Calculated properties

compound  symmetry  case  theory  remark  ionization potential [eV]
Al4SiO8 (001)  C2/m, No. 12  22.3 Å film  GGA-PBE  -  6.5
Janus SnSSe  -  two-dimensional (2D) nanosheet, 1 layer  r²SCAN  doubtful  6.3